Si$_{2}$Cl$_{6}$* → SiCl$_{2}$SiCl$_{3}$* + Cl* on NiSi$_{2}$(111), Si-terminated, 5.2 CO nm⁻² precoverage, 1.15 nm² cell by harmonic transition-state theory on r2SCAN+rVV10//rev-vdW-DF2 (remark: the same calculation in rev-vdW-DF2 missed its lab check on clean surfaces' barriers; the surface itself rearranges; may be too fast, as any rise to the separated fragments isn't counted) → log10 k$_{fwd}$ (s⁻¹) at 200 °C 0.7, log10 k$_{fwd}$ (s⁻¹) at 300 °C 2.6, log10 k$_{fwd}$ (s⁻¹) at 400 °C 4.0, decadic logarithm of the reactive sticking coefficient at 300 °C in the absence of blocking by the layer -9.0
diffusion of the pair of substitutional Cl and a vacancy on Al sites along the coincidence interface of Al3Sc(111) with Si-terminated 3C-SiC(111), matched at 4:13 surface cells, rotated by 13.9°, SiC strained by 4.1% and 4.1% by PBEsol (remark: the same calculation in r2SCAN missed its lab check; an idealized interface) → segregation energy relative to the same defect in bulk Al$_{3}$Sc (negative = favourable) -1.77 eV
sinoite (disilicon dinitride oxide), defect pair of B replacing Si and an O-on-N antisite, charge +1, spin 1/2, about C1 symmetry, nucleus: O with 2 Si at 1.61 to 1.66 Å, 2.73 Å from the atom with the most spin by HSE06 → ¹⁷O A$_{iso}$ -8.64 MHz, anisotropic ¹⁷O hyperfine coupling constant b (A∥ = a + 2b) -3.98 MHz, eQV_zz/h at the ¹⁷O nucleus -5.53 MHz, EFG asymmetry parameter η 0.19, spin-up minus spin-down electron count in the atom's Voronoi cell 0.020 electrons, s-orbital spin population in the atom's PAW sphere 0.001 electrons
Si$_{0.5}$Ge$_{0.5}$(100)-(2×1) slab whose dimer atoms each carry one H, reaction Si-H* + Sn(NMe2)4 → Si-Sn(NMe2)3* + HNMe2 (ligand exchange on a hydrogen-ended surface), 1.22 nm² cell by rev-vdW-DF2//r2SCAN+rVV10 (remark: not checked against measurements; one random arrangement of the alloy) → ΔE$_{ads}$ before reaction (negative if bound) -0.59 eV, E(separated products) − E(separated reactants) -0.82 eV, E(separated products, best site found) − E(separated reactants) -1.14 eV, energy of reaction from isolated reactants to adsorbed products, before any product desorbs -0.71 eV
wurtzite aluminum nitride, defect pair of Be replacing Al and Hf replacing Al, in its lowest form at each charge by r2SCAN (remark: not checked against measurements) → charge-state transition level (0/-) referenced to the VBM 4.76 eV, pressure coefficient of the (0/-1) transition level relative to the valence band maximum 12 meV/GPa, pressure dependence of the (0/-1) level depth below E$_{C}$, d(E$_{C}$ − E$_{T}$)/dP 30 meV/GPa
the reaction SiI3* → SiI2* + I* on Ni-terminated δ-Ni2Si(100) (axes b < a < c) precovered with 13.4 Si per nm², 1.05 nm² cell by harmonic transition-state theory on optB88-vdW//rev-vdW-DF2 (remark: the same calculation in rev-vdW-DF2 missed its lab check on clean surfaces' barriers; the surface itself rearranges) → log10 k$_{fwd}$ (s⁻¹) at 200 °C 7.7, log10 k$_{fwd}$ (s⁻¹) at 300 °C 8.6, log10 k$_{fwd}$ (s⁻¹) at 400 °C 9.2, log10 of the reverse reaction rate per site in s⁻¹ at unit coverages and 300 °C 4.7
O vacancy near the interface of HfO$_{2}$/SiO$_{2}$ on Si(110), 0.2 Å into the amorphous SiO2 from interface 1, the upper (110) face of Si against SiO2, at a site bonded to 2 Si by HISS (remark: one site in one model; a metastable level in HSE06; not converged with the cell's size; the same calculation in HSE06 missed its lab check) → ε(+2/+1) − E$_{VBM}$, Si 0.25 eV
RhAl (Pm-3m), interstitial S, most stable site, S next to 2 Al and 4 Rh by r2SCAN → smallest ħω of the three localized S modes in a rigid host lattice 39 meV, intermediate ħω of the three localized S modes in a rigid host lattice 52 meV, highest vibrational mode energy ħω of S (host atoms fixed) 62 meV
YAG (YAG) (Ia-3d), Li in an interstitial position, with the pure elements as reservoirs by r2SCAN with HSE06 band edges (remark: a lower state may be missing; not checked against measurements) → formation energy with the Fermi level at midgap -0.03 eV, most stable charge state with the Fermi level at midgap 1 e
O diffusion along the Σ11 (113)[1-10] symmetric tilt grain boundary in fcc Al by RPBE (remark: the same calculation in r2SCAN missed its lab check) → E$_{seg}$ relative to the most stable bulk Al site (negative = bound) -0.09 eV
In-Ga-O in the amorphous phase (In:Ga at. ratio 2:1), Ga atom (bonded to 4 O at 1.84 to 1.90 Å), defect-free, quenched sample 5 by r2SCAN (remark: such values missed their lab check; a learned potential made the glass) → C_Q (e²qQ/h) of ⁷¹Ga 15.9 MHz, EFG asymmetry parameter η 0.60
ZrCl$_{4}$ + HBr → ZrBrCl$_{3}$ + HCl (gas-phase protonolysis) by transition-state theory with Eckart tunneling on CCSD(T)//ωB97X-D3(BJ) (remark: the same calculation in ωB97M-V missed its lab check on rates; its basis overbinds saddles with such heavy atoms, so the barrier is probably too low) → log10 k at 100 °C (high-pressure limit, k in cm³ molecule⁻¹ s⁻¹) -16.4, log10 k at 200 °C (high-pressure limit, k in cm³ molecule⁻¹ s⁻¹) -15.6, log10 k at 300 °C (high-pressure limit, k in cm³ molecule⁻¹ s⁻¹) -15.0, log10 k at 400 °C (high-pressure limit, k in cm³ molecule⁻¹ s⁻¹) -14.6
interstitial H in amorphous In-Ta oxide (In:Ta = 5:1), mean over 3 sites with 1 In + 1 Ta around the site by HSE06 (remark: a learned potential made the glass; not checked against measurements; in r2SCAN it would probably ionise first at most sites) → lowest saddle-point energy relative to the initial site for one H hop between metals, q = -1 0.99 eV
NO on η2-CuAl(001) with mixed Al/Cu termination (cell axes ordered b < c < a) by detailed balance with unit sticking on r2SCAN+rVV10//rev-vdW-DF2 (remark: the same calculation in rev-vdW-DF2 missed its lab check on binding energies) → log10 k$_{des}$ (s⁻¹) at 200 °C -10.2, log10 k$_{des}$ (s⁻¹) at 300 °C -5.5, log10 k$_{des}$ (s⁻¹) at 400 °C -2.2
C-type yttrium oxide, Y-site vacancy, on the Y site with 6 O neighbours at a mean 2.28 Å, net spin 1 μB at charge 0 and 0 μB at charge -1 by DD-r2SCAN (remark: one charge is never the lowest (negative U); the host also self-traps holes; such barriers missed their lab check, and real ones can be far lower) → nonradiative hole capture barrier in the Marcus approximation, charge state -1 before capture 0.17 eV
gaseous BH2(NHMe), name: (methylamino)borane by binary-encounter-Bethe (BEB) theory on G0W0 levels//ωB97X-D3(BJ) (remark: not checked against measurements) → Maxwell-averaged electron ionisation rate coefficient ⟨σv⟩ at T$_{e}$ = 2 eV 1.3e-16 m³/s, Maxwell-averaged electron ionisation rate coefficient ⟨σv⟩ at T$_{e}$ = 3 eV 1.3e-15 m³/s, Maxwell-averaged electron ionisation rate coefficient ⟨σv⟩ at T$_{e}$ = 5 eV 9.4e-15 m³/s, Maxwell-averaged electron ionisation rate coefficient ⟨σv⟩ at T$_{e}$ = 10 eV 5.3e-14 m³/s
reaction NiH(tmeda)Cl* + H* → Ni(tmeda)Cl* + H2* on Al-terminated NiAl(100), tmeda: tetramethylethylenediamine by optB88-vdW//rev-vdW-DF2 (remark: the same calculation in rev-vdW-DF2 missed its lab check; the saddle has no imaginary mode on a rigid slab) → E$_{a}$ relative to separately adsorbed reactants 1.68 eV
germanium (Fd-3m), ordered Ti-for-Ge substitution (1 per 16 Ge sites), neutral Ge15Ti cell of symmetry F-43m, in shear on (111) along [11-2], other stresses relaxed by r2SCAN → length of the most stretched Ge–Ge bond at 0% shear strain 2.461 Å, length of the most stretched Ge–Ge bond at 1.4% shear strain 2.465 Å, length of the most stretched Ge–Ge bond at 3.5% shear strain 2.472 Å, length of the most stretched Ge–Ge bond at 7% shear strain 2.482 Å, length of the most stretched Ge–Ge bond at 10.5% shear strain 2.495 Å, length of the most stretched Ge–Ge bond at 14% shear strain 2.510 Å
amorphous InGaZnO4 of low density (5.24 g/cm³), O atom (bonded to 2 In and 2 Zn; 2.87 Å from the defect) at an O vacancy holding one H (charge -1; as H on metal; the missing O was bonded to 2 In and 1 Zn; nearest metals In at 1.5 Å, In at 1.8 Å, Zn at 2.1 Å, Ga at 3.3 Å and Zn at 3.5 Å) by LAK on r2SCAN geometries (remark: such values missed their lab check; a learned potential made the glass; it may ionize in a larger cell; metals trap two of the electrons, and in HSE06 such forms are almost never as stable as charge +1) → ¹⁷O C_Q -1.24 MHz
amorphous In-Ga-Zn oxide (In:Ga:Zn = 3:2:1), In atom (with a share of the trapped electrons; neighbours O at 2.17, 2.18, 2.18 and 2.33 Å; nearest metal Ga at 2.68 Å; 1.81 Å from the defect) at an O vacancy (charge 0; the missing O was bonded to 1 In, 2 Ga and 1 Zn; nearest metals Ga at 1.8 Å, In at 1.8 Å, Zn at 2.5 Å, Ga at 2.5 Å and Ga at 3.5 Å) by r2SCAN ΔSCF (remark: not checked against measurements; a learned potential made the glass) → indium 3d core-level binding energy minus its mean value in the film without defects -0.07 eV
the reactant complex of the gas-phase ligand exchange SiHCl2CH3 + Al(CH3)3 → SiHCl(CH3)2 + Al(CH3)2Cl, singlet by ωB97X-D3(BJ) → distance between the Al and Cl atoms that become bonded in the reaction 2.63 Å, MBO of the Al–Cl bond that forms in the reaction 0.25
clean Co(0001), surface Co atom (bonded to 9 Co, and to Cl of the adsorbate; 0.1 Å above the adsorbate-free surface's top heavy atom; one of 4 alike) beside intact adsorbed HfCp2Cl2, coverage 1.19 per nm² by RPBE ΔSCF on r2SCAN+rVV10 geometries (remark: its lab check passed, but had no case like this; about the mean of a spin-split line) → binding energy offset of the cobalt 2p3/2 photoemission peak from the substrate's own peak -0.21 eV
titanium disilicide (Fddd), random distribution of Nb on the Ti sublattice, 6.2 per 100 lattice sites, or 19% of the Ti sites by r2SCAN on PBEsol geometries → approximate percentage of the projected density of states at E$_{F}$ on Ti atoms 70 %, approximate percentage of the projected density of states at E$_{F}$ on Si atoms 17 %, approximate percentage of the projected density of states at E$_{F}$ on Nb atoms 12 %
Ga-Zn-O in the amorphous phase (Ga:Zn at. ratio 5:1), Ga atom (with a share of the trapped electrons; neighbours O at 1.86, 1.90 and 1.94 Å; nearest metal Ga at 2.48 Å; 3.92 Å from the defect) at interstitial H (charge -1; as a hydroxyl; nearest metals Ga at 2.4 Å, Ga at 2.5 Å, Ga at 2.5 Å, Ga at 2.7 Å and Ga at 2.9 Å) by HSE06 on r2SCAN geometries (remark: such values missed their lab check; a learned potential made the glass; metals trap two of the electrons; includes a lasting rearrangement of the glass) → C_Q (e²qQ/h) of ⁷¹Ga -26.2 MHz, EFG asymmetry parameter η 0.78
rutile tin dioxide (P4$_{2}$/mnm), defect pair of F replacing O and N replacing O, charge +1, spin 1/2, about C2v symmetry, nucleus: Sn with 5 O at 2.03 to 2.07 Å and 1 N at 2.15 Å, 2.15 Å from the atom with the most spin by DD-PBE0 on HSE06 geometries → spin-up minus spin-down electron count in the atom's Voronoi cell -0.005 electrons
the aqueous cleavage of the Al-N bond of AlCl2(H2O)-NH2 (a cluster model of AlN) by water, 3 further explicit waters, in pure water, hydrolysis by DLPNO-CCSD(T)/CBS//B3LYP-D4 plus ωB97M-V/SMD solvation (remark: this method missed its lab check; the metal has fewer neighbors than in many solids, so may react far more easily than its film; the metal may hold too few waters; ωB97M-V's barriers on metals are below measured ones) → ΔG‡(25 °C, largest rise from reactants or any earlier minimum) 36.6 kJ mol⁻¹, log10 k (Eyring, per bond, k in s⁻¹, 25 °C, pure water) 6.4
the reaction Hf(NH3)Cl4* → Hf(NH3)Cl3* + Cl* on Hf/N-terminated HfN(100) by r2SCAN+rVV10//rev-vdW-DF2 (remark: the same calculation in rev-vdW-DF2 missed its lab check) → activation energy from the adsorbed reactant 0.95 eV
vitreous La$_{2}$Si$_{2}$O$_{7}$, reaction Si-O + H2S → Si-SH + H-O of one molecule with one Si-O bond, at one 1.65 Å bond picked for a low transition state, with the attacked Si bonded to 4 O, and the leaving O to 1 Si and 2 La at angles of 96° and 108° to the bond by PBE0-D3(BJ) on r2SCAN+rVV10 geometries (remark: the same calculation in r2SCAN+rVV10 missed its lab check on reaction energies; a learned potential made the glass; other bonds change too; the search is unsure in glasses with a metal; the molecule falls apart with no barrier; the attacked bond doesn't fully break) → product-state energy with the free molecule plus empty glass as the zero of energy (negative = more stable) 0.68 eV
β-Ga2O3 (C2/m), Zr on Ga's site next to a vacancy of O, on the Ga site with 6 O neighbours at a mean 2.00 Å and the O site with 3 Ga neighbours at a mean 1.87 Å, net spin 1 μB at charge +2 and 0 μB at charge +1, in a metastable form at charge +2 by HSE06 (remark: one charge is never the lowest (negative U); the pair isn't bound at some charges; such values missed their lab check) → luminescence band width at 0 K for capture of an electron by the defect with charge +2 0.53 eV
single Ni atom adsorbed at a close-packed step of Nb(110) by PBEsol → nearest-neighbor Nb distance at the step foot 2.36 Å, AIM atomic charge at the step's foot -0.69 e, magnitude of the Hirshfeld-partitioned spin moment at the step foot 0.00 Bohr magnetons
gas-phase abstraction Mo((CH3)3CN)2(N(CH3)2)2 + H → Mo((CH3)3CN)2(CH3NCH2)(N(CH3)2) + H2 by ωB97M-V//ωB97X-D3(BJ) (remark: this method missed its lab check on transition metals' reaction enthalpies) → 298 K reaction enthalpy -63.2 kJ mol⁻¹, Gibbs free energy of the products relative to the reactants at 100 °C and 1 bar -72.8 kJ mol⁻¹, Gibbs free energy of the products relative to the reactants at 200 °C and 1 bar -75.7 kJ mol⁻¹, Gibbs free energy of the products relative to the reactants at 300 °C and 1 bar -78.8 kJ mol⁻¹, Gibbs free energy of the products relative to the reactants at 400 °C and 1 bar -81.9 kJ mol⁻¹
Ga-Zn-O in the amorphous phase (Ga:Zn at. ratio 1:1), O atom (of a hydroxyl; neighbours Ga at 1.86 Å (which has 4 O), Zn at 2.02 Å (4 O); H at 0.986 Å; 0.99 Å from the defect) at interstitial H (charge +1; as a hydroxyl; nearest metals Ga at 2.3 Å, Ga at 2.3 Å, Zn at 2.4 Å, Ga at 2.7 Å and Zn at 3.0 Å), 1 eV broadening, energy scale calibrated to ZnO's measured peak by r2SCAN with a full core hole (remark: not checked against measurements; a learned potential made the glass; includes a lasting rearrangement of the glass) → peak absorption cross section at the oxygen K edge (1st peak out of 2) 1.23 Mb, O K-edge XANES peak height (absolute cross section, 2nd of 2 peaks) 1.43 Mb